Computed values

Within optB88-vdW//r²SCAN+rVV10, tricarbonyl(cycloheptatriene)molybdenum adsorbed on a full inhibitor layer of 3-hexyne (bound by hexyne → C6H9* + ½ H2; 2.8 per nm²) on bare TiN(100) (1.78 nm² cell) (remark: not checked against measurements) is found to have a molecular ΔE_ads (negative for binding) of -0.79 eV.
Within r²SCAN+rVV10, the reaction O-H* + HfCl4 → O-HfCl3* + HCl at a full inhibitor layer of 1,2-ethanedithiol (bound by ethanedithiol + OH* → C2H5S2* + H2O; 3.3 per nm²) on a-HfO₂ with an OH site density of 6.7 sites/nm² (in-plane cell area 1.19 nm²) (remark: not checked against measurements; one patch of a glass that a learned potential made) is found to have a reaction energy from the separated reactants to the adsorbed products of -1.07 eV.
Within r²SCAN+rVV10, the reaction [C4H9S]* + Zr(NMe2)4 → NMe2* + [C4H9S]Zr(NMe2)3 (Zr(NMe2)4 = tetrakis(dimethylamido)zirconium) at a full inhibitor layer of butanethiol (bound by BuSH → C4H9S* + ½ H2; 6.1 per nm²), less one molecule per cell, on bare tungsten(110) (in-plane cell area 1.48 nm²) (remark: not checked against measurements; from a constrained structure, not a true saddle; the reference layer relaxed to a lower form) is found to have a transition-state energy relative to the separated reactants of 4.33 eV and an activation barrier from the adsorbed state of 5.03 eV.
The reaction O-H* + Ru(EtCp)(NC4H4) → O-Ru(NC4H4)* + EtCpH (Ru(EtCp)(NC4H4) = (ethylcyclopentadienyl)(pyrrolyl)ruthenium) on methylated a-SiO₂ (SiOCH model) with 2.8 Si-CH₃ and 1.4 OH per nm² (supercell area 1.45 nm², p_gas = 10 Pa) was studied in transition-state theory on HSE06-D3(BJ)//r²SCAN+rVV10 (remark: r2SCAN+rVV10 missed its lab check on sticking probabilities; a lower path may exist; one patch of a glass that a learned potential made; the product can fall back, so it assumes a further step that takes 1 s; the slab may have a lower form), where its log₁₀ of the net reaction rate per surface site (s⁻¹) at 150 °C, side reactions ignored equals -22.3, its log₁₀ of the net reaction rate per surface site (s⁻¹) at 250 °C, side reactions ignored equals -17.4, its log₁₀ of the net reaction rate per surface site (s⁻¹) at 350 °C, side reactions ignored equals -14.2 and its log₁₀ of the net reaction rate per surface site (s⁻¹) at 450 °C, side reactions ignored equals -12.2.
Within transition-state theory on HSE06-D3(BJ)//r²SCAN+rVV10, the reaction MoH2(C5H5)* + H2 → MoH3(C5H5)* + H* (with that H on an atom that held the fragment) on amorphous WO3 with 4.1 OH per nm² (a model of tungsten's native oxide), carrying the product of O-H* + MoCp2H2 → O-MoH2(C5H5)* + CpH (1.46 nm² cell, gas at 10 Pa) (remark: not checked against measurements; a higher saddle may lie on the way; an unconfirmed saddle; its electronic state is in doubt; one patch of a glass that a learned potential made) is found to have an Arrhenius activation energy of the reaction from the adsorbed state at 250 °C of 0.77 eV, a base-10 logarithm of the unimolecular rate constant from the adsorbed state in s⁻¹ at 250 °C of 3.3, a log10 of the reverse rate constant in s⁻¹ at 250 °C of 1.8 and a log10 of forward reaction events per site per second at 250 °C, disregarding the reverse reaction of -4.5.
Within transition-state theory on optB88-vdW//r²SCAN+rVV10, tetrakis(dimethylamido)hafnium adsorbed on a full inhibitor layer of aniline (bound by aniline → C6H6N* + ½ H2; 4.0 per nm²), less one molecule per cell, on Ru(0001) with O adatoms occupying 25% of the hcp hollow sites in a (2×2) array (supercell area 1.76 nm², p_gas = 10 Pa) (remark: not checked against measurements; with estimated vibrations) is found to have a log10 of the equilibrium site occupancy (fraction of sites) by the intact molecule at 250 °C, neglecting reactions of -3.3.
Within rev-vdW-DF2//r²SCAN+rVV10, the reaction HfCp(NMe2)3 → Hf(NMe2)3* + C5H5* (HfCp(NMe2)3 = (cyclopentadienyl)tris(dimethylamido)hafnium) on bare copper(100) (in-plane cell area 1.01 nm²) (remark: r2SCAN+rVV10 missed its lab check on barriers; a higher saddle may lie on the way) is found to have a transition-state energy relative to the separated reactants of -0.35 eV.
Within transition-state theory on r²SCAN+rVV10, the reaction Hf(NEtMe)4 → C12H31HfN4* + H* (by C-H scission, on the surface's metal atoms; Hf(NEtMe)4 = tetrakis(ethylmethylamido)hafnium) on Mo(110), with half a layer of O in threefold hollows (2×1) (1.12 nm² cell, gas at 10 Pa) (remark: this method missed its lab check on sticking probabilities; assumes that the H is carried off; crowded by its periodic images; other bonds change too; with estimated vibrations) is found to have a log₁₀ of the net reaction rate per surface site (s⁻¹) at 150 °C, side reactions ignored of 4.1, a log₁₀ of the net reaction rate per surface site (s⁻¹) at 250 °C, side reactions ignored of 4.1, a log₁₀ of the net reaction rate per surface site (s⁻¹) at 350 °C, side reactions ignored of 4.0 and a log₁₀ of the net reaction rate per surface site (s⁻¹) at 450 °C, side reactions ignored of 4.0.